trigonal HfSSe (space group P-3m1), atomically thin sheet, 3-layer-thick film | PBE+D3(BJ) | cleaving energy 0.45 J/m²
monoclinic Ga3AlAs2P2(010) slab (space group Cm), 9.8 Å thick layer | r2SCAN | average nearest-neighbor distance 2.366 Å | geometric slab thickness excluding atomic radii 8.415 Å | shortest interatomic distance d_min 2.313 Å
MgMnGe, (001)-cut slab, slab thickness of about 13 Å | PBE | net magnetic moment μ 0.67 Bohr magnetons per atom
MgAu2SiS4 (space group Pmn21) | optB86b-vdW | theoretical band gap 1.68 eV